At the rev-vdW-DF2//r2SCAN+rVV10 level, the etch step (*Si)2(*SiF)Si• + CF4(g) → (*Si)2(*SiF)SiF + CF3(g) (the dangling bond taking F from CF4) on Si(100)-(2×1) passivated with one F per dimer atom (two per dimer) (1.18 nm² cell) (remark: not checked against measurements) shows a pre-reaction adsorption energy, negative for a bound state of -0.18 eV, an overall reaction energy, separated reactants to separated products of -0.15 eV, an energy of the adsorbed product state with respect to the separated reactants of -0.34 eV and an energy change on desorption of the gaseous product of 0.18 eV.
At the transition-state theory on optB88-vdW//r2SCAN+rVV10 level, (2,4-dimethylpentadienyl)(ethylcyclopentadienyl)ruthenium adsorbed on a full inhibitor layer of butanethiol (bound by BuSH → C4H9S* + ½ H2; 5.6 per nm²), less one molecule per cell, on clean TiN(100) surface (1.78 nm² cell, gas at 10 Pa) (remark: not checked against measurements; its electronic state is in doubt; the reference layer relaxed to a lower form; with estimated vibrations) shows a log10 of the equilibrium site occupancy (fraction of sites) by the intact molecule at 250 °C, neglecting reactions of -8.5.